Calculated properties

r2SCAN predicts that RbScSbH (space group #156) has a volume of 31.4 Å³ per atom.